DFT results

DFT (r2SCAN) predicts that Zr$_{6}$CO$_{5}$ [P4/mmm, No. 123] has a ρ of 6.804 g/cc, an average nearest-neighbor distance ⟨d$_{NN}$⟩ of 2.225 angstrom, an a of 3.158 angstrom, a c-axis lattice parameter of 15.64 angstrom and an average O-site bond length (6 nearest neighbors) of 2.412 angstrom.
DFT (r2SCAN) gives B$_{2}$NAs [Pmn2$_{1}$, No. 31] a ρ of 4.808 g/cc, an average nearest-neighbor distance ⟨d$_{NN}$⟩ of 1.704 angstrom, an a of 2.989 angstrom, a length of lattice vector b of 5.223 angstrom, a c-axis lattice parameter of 4.890 angstrom and an average bond length from As to its 4 closest atoms of 1.990 angstrom.
DFT (r2SCAN) predicts that Ni$_{2}$YGeAs [I4mm, No. 107] has a ρ of 7.419 g/cc, an average nearest-neighbor distance ⟨d$_{NN}$⟩ of 2.486 angstrom, an a of 4.015 angstrom, a c-axis lattice parameter of 9.825 angstrom and an average As-site bond length (5 nearest neighbors) of 2.380 angstrom.
DFT-PBEsol gives SnCuAg [I4mm, No. 107] a ρ of 9.306 g/cc, an average nearest-neighbor distance ⟨d$_{NN}$⟩ of 2.741 angstrom, an a of 3.520 angstrom, a c-axis lattice parameter of 8.358 angstrom and an average Sn-site bond length (14 nearest neighbors) of 3.038 angstrom.
DFT-PBEsol gives BaAlGaO4 [P1] a ρ of 4.647 g/cc, an average nearest-neighbor distance ⟨d$_{NN}$⟩ of 1.899 angstrom, an a of 5.245 angstrom, a length of lattice vector b of 5.286 angstrom, a c-axis lattice parameter of 8.852 angstrom and an average bond length from Al to its 4 closest atoms of 1.763 angstrom.
DFT (r2SCAN) gives Li2BeSnTe4 [I-4] a ρ of 4.547 g/cc, an average nearest-neighbor distance ⟨d$_{NN}$⟩ of 2.575 angstrom, an a of 6.363 angstrom, a c-axis lattice parameter of 11.76 angstrom and a mean distance between the Te site and its first-shell neighbors of 2.456 angstrom.
DFT (r2SCAN) predicts that GaAlY$_{6}$CN [F-43m, No. 216] has a ρ of 4.891 g/cc, an average nearest-neighbor distance ⟨d$_{NN}$⟩ of 2.601 angstrom, an a of 9.623 angstrom, an average bond length from N to its 6 closest atoms of 2.399 angstrom and an average bond length from C to its 6 closest atoms of 2.412 angstrom.
DFT (r2SCAN) gives ordered CaAl$_{0.5}$Ga$_{0.5}$SbO$_{5}$ [C2, No. 5] a ρ of 4.785 g/cc, an average nearest-neighbor distance ⟨d$_{NN}$⟩ of 1.900 angstrom, an a of 6.721 angstrom, a length of lattice vector b of 9.027 angstrom, a c-axis lattice parameter of 7.297 angstrom and a conventional unit cell angle β of 114.5 degrees.
DFT (r2SCAN) predicts that ZrCuSi2 [P4/nmm] has a ρ of 5.661 g/cc, an average nearest-neighbor distance ⟨d$_{NN}$⟩ of 2.534 angstrom, an a of 3.691 angstrom, a c-axis lattice parameter of 9.085 angstrom and a mean distance between the Si site and its first-shell neighbors of 2.606 angstrom.
hybrid DFT (HSE06) predicts that KO [P-6m2] has a ρ of 2.434 g/cc, an average nearest-neighbor distance ⟨d$_{NN}$⟩ of 2.133 angstrom, an a of 4.257 angstrom, a c-axis lattice parameter of 4.790 angstrom and an average K-site bond length (6 nearest neighbors) of 2.763 angstrom. As measured, KO (Cmce) has a density of 2.4 g/cm³.
DFT (r2SCAN) predicts that Mo6AlGe [Pm-3] has a ρ of 9.273 g/cc, an average nearest-neighbor distance ⟨d$_{NN}$⟩ of 2.545 angstrom, an a of 4.945 angstrom, an average bond length from Ge to its 12 closest atoms of 2.764 angstrom and an average bond length from Al to its 12 closest atoms of 2.765 angstrom.
hybrid DFT (HSE06) predicts that Ag2CoBr4 [I-42m] has a ρ of 4.329 g/cc, an average nearest-neighbor distance ⟨d$_{NN}$⟩ of 2.513 angstrom, an a of 6.358 angstrom, a c-axis lattice parameter of 11.28 angstrom and an average bond length from Ag to its 4 closest atoms of 2.724 angstrom.
DFT (r2SCAN) gives Zn$_{5}$Cd$_{2}$O$_{7}$ [R3m, No. 160] a ρ of 6.084 g/cc, an average nearest-neighbor distance ⟨d$_{NN}$⟩ of 1.986 angstrom, an a of 3.292 angstrom, a c-axis lattice parameter of 57.90 angstrom and an average Cd-site bond length (4 nearest neighbors) of 2.161 angstrom.
hybrid DFT (HSE06) gives InRbCs$_{2}$F$_{4}$ [P2/m, No. 10] a ρ of 4.486 g/cc, an average nearest-neighbor distance ⟨d$_{NN}$⟩ of 2.876 angstrom, an a of 7.156 angstrom, a length of lattice vector b of 4.141 angstrom, a c-axis lattice parameter of 7.167 angstrom and a conventional unit cell angle β of 109.1 degrees.
DFT (r2SCAN) gives TlCs$_{2}$PO$_{4}$ [Imm2, No. 44] a ρ of 5.469 g/cc, an average nearest-neighbor distance ⟨d$_{NN}$⟩ of 2.031 angstrom, an a of 6.003 angstrom, a length of lattice vector b of 8.761 angstrom, a c-axis lattice parameter of 6.525 angstrom and an average Cs-site bond length (7 nearest neighbors) of 3.123 angstrom.
DFT (r2SCAN) gives Lu$_{3}$MgC [Pm-3m, No. 221] a ρ of 8.241 g/cc, an average nearest-neighbor distance ⟨d$_{NN}$⟩ of 2.618 angstrom, an a of 4.836 angstrom and an average Lu-site bond length (2 nearest neighbors) of 2.418 angstrom.
DFT (r2SCAN) gives ZnAlInO$_{4}$ [R3m, No. 160] a ρ of 5.737 g/cc, an average nearest-neighbor distance ⟨d$_{NN}$⟩ of 1.946 angstrom, an a of 3.257 angstrom, a c-axis lattice parameter of 25.64 angstrom and an average Al-site bond length (5 nearest neighbors) of 1.879 angstrom.
DFT-PBEsol gives Lu$_{3}$GeSe$_{2}$ [Immm, No. 71] a ρ of 9.483 g/cc, an average nearest-neighbor distance ⟨d$_{NN}$⟩ of 2.769 angstrom, an a of 3.979 angstrom, a length of lattice vector b of 5.586 angstrom, a c-axis lattice parameter of 11.90 angstrom and an average Lu-site bond length (6 nearest neighbors) of 2.805 angstrom.
DFT (r2SCAN) gives RuTi$_{3}$ [Cmcm, No. 63] a ρ of 6.515 g/cc, an average nearest-neighbor distance ⟨d$_{NN}$⟩ of 2.640 angstrom, an a of 6.460 angstrom, a length of lattice vector b of 8.968 angstrom, a c-axis lattice parameter of 4.306 angstrom and a smallest separation between any ruthenium atom and another atom of 2.627 angstrom.
DFT (r2SCAN) gives AgCu$_{3}$Rh [Cm, No. 8] a ρ of 10.13 g/cc, an average nearest-neighbor distance ⟨d$_{NN}$⟩ of 2.555 angstrom, an a of 8.176 angstrom, a length of lattice vector b of 3.818 angstrom, a c-axis lattice parameter of 5.787 angstrom and a conventional unit cell angle β of 133.2 degrees.
DFT (r2SCAN) gives Co$_{2}$AgBO$_{4}$ [I-42m, No. 121] (remark: not the ground state) a ρ of 6.037 g/cc, an average nearest-neighbor distance ⟨d$_{NN}$⟩ of 1.713 angstrom, an a of 4.716 angstrom, a c-axis lattice parameter of 7.433 angstrom and an average Co-site bond length (4 nearest neighbors) of 1.991 angstrom.
DFT (r2SCAN) gives TiZr$_{2}$NbN$_{4}$ [Pmm2, No. 25] a ρ of 7.126 g/cc, an average nearest-neighbor distance ⟨d$_{NN}$⟩ of 2.207 angstrom, an a of 3.069 angstrom, a length of lattice vector b of 5.414 angstrom, a c-axis lattice parameter of 5.319 angstrom and an average Nb-site bond length (6 nearest neighbors) of 2.201 angstrom.
DFT (r2SCAN) predicts that ordered Mg$_{0.5}$Hg$_{0.5}$Se [I-42d, No. 122] has a ρ of 5.712 g/cc, an average nearest-neighbor distance ⟨d$_{NN}$⟩ of 2.599 angstrom, an a of 6.042 angstrom, a c-axis lattice parameter of 12.19 angstrom and an average Se-site bond length (4 nearest neighbors) of 2.625 angstrom.
DFT (r2SCAN) gives ZnCo$_{4}$Zr$_{3}$ [R-3m, No. 166] a ρ of 7.895 g/cc, an average nearest-neighbor distance ⟨d$_{NN}$⟩ of 2.644 angstrom, an a of 4.394 angstrom, a c-axis lattice parameter of 21.70 angstrom and a mean distance between the Zr site and its first-shell neighbors of 2.836 angstrom.
DFT-PBEsol predicts that HfAl$_{2}$MgO$_{6}$ [R3, No. 146] has a ρ of 6.025 g/cc, an average nearest-neighbor distance ⟨d$_{NN}$⟩ of 1.908 angstrom, an a of 5.040 angstrom, a c-axis lattice parameter of 13.26 angstrom and an average Al-site bond length (6 nearest neighbors) of 1.930 angstrom.
DFT-PBEsol gives MgLi$_{2}$ [Cmcm, No. 63] a ρ of 1.044 g/cc, an average nearest-neighbor distance ⟨d$_{NN}$⟩ of 2.929 angstrom, an a of 4.882 angstrom, a length of lattice vector b of 10.13 angstrom, a c-axis lattice parameter of 4.910 angstrom and an average Mg-site bond length (14 nearest neighbors) of 3.173 angstrom.
DFT (r2SCAN) predicts that Pd [R-3m, No. 166] has a ρ of 11.76 g/cc, an average nearest-neighbor distance ⟨d$_{NN}$⟩ of 2.757 angstrom, an a of 2.757 angstrom, a c-axis lattice parameter of 20.54 angstrom and a smallest separation between any palladium atom and another atom of 2.757 angstrom. Experimentally, Pd (Fm-3m) has a density of 12.03 g/cm³ (293 K).
DFT (r2SCAN) gives InOs$_{2}$Ta [Fm-3m, No. 225] a ρ of 17.36 g/cc, an average nearest-neighbor distance ⟨d$_{NN}$⟩ of 2.759 angstrom, an a of 6.371 angstrom and an average Os-site bond length (8 nearest neighbors) of 2.759 angstrom.
DFT (r2SCAN) predicts that Pt$_{3}$Ti$_{2}$ [C2/m, No. 12] has a ρ of 14.72 g/cc, an average nearest-neighbor distance ⟨d$_{NN}$⟩ of 2.680 angstrom, an a of 8.745 angstrom, a length of lattice vector b of 3.894 angstrom, a c-axis lattice parameter of 6.121 angstrom and a conventional unit cell angle β of 132.5 degrees.
DFT (r2SCAN) predicts that CuAuPt$_{4}$ [P4/mmm, No. 123] has a ρ of 19.18 g/cc, an average nearest-neighbor distance ⟨d$_{NN}$⟩ of 2.703 angstrom, an a of 2.772 angstrom, a c-axis lattice parameter of 11.73 angstrom and an average Pt-site bond length (12 nearest neighbors) of 2.775 angstrom.
DFT-PBEsol predicts that Cu$_{4}$RuTa [F-43m, No. 216] has a ρ of 11.97 g/cc, an average nearest-neighbor distance ⟨d$_{NN}$⟩ of 2.492 angstrom, an a of 6.675 angstrom and an average Cu-site bond length (6 nearest neighbors) of 2.360 angstrom.
DFT (r2SCAN) predicts that Ca2GaSn [P4/mmm] has a ρ of 4.199 g/cc, an average nearest-neighbor distance ⟨d$_{NN}$⟩ of 3.256 angstrom, an a of 5.270 angstrom, a c-axis lattice parameter of 3.824 angstrom and an average Ga-site bond length (8 nearest neighbors) of 3.256 angstrom.